DFT results

At the transition-state theory on r2SCAN+rVV10 (no better than guessing on published processes) level, the initial uptake of tricarbonyl(trimethylenemethane)ruthenium after the inhibitor HCOOH (100 Pa; a layer with a one-molecule gap in each cell wherever it stays) on pristine TiN(100) compared to amorphous Si₃N₄ bearing NH₂ (4.3 nm⁻²) and NH (4.3 nm⁻²) (P_prec = 10 Pa) (remark: this method missed its lab check on sticking probabilities; first steps on ideal surfaces, not a film's selectivity; one patch of a glass that a learned potential made; the limits are for a further step that takes 1 s or no time; the slab has a lower form; this approach missed its lab check on selectivity; uptake on Si3N4 may be too low; uptake on TiN(100) may be too low) shows a lower limit of log10 of the uptake rate on TiN(100) over that on Si₃N₄ at 150 °C of -3.2, a lower limit of log10 of the uptake rate on TiN(100) over that on Si₃N₄ at 250 °C of -3.1, a lower limit of log10 of the uptake rate on TiN(100) over that on Si₃N₄ at 350 °C of -2.9, an upper-bound log10 uptake-rate ratio TiN(100)/Si₃N₄ at 150 °C of 5.8, an upper-bound log10 uptake-rate ratio TiN(100)/Si₃N₄ at 250 °C of 4.3 and an upper-bound log10 uptake-rate ratio TiN(100)/Si₃N₄ at 350 °C of 3.3.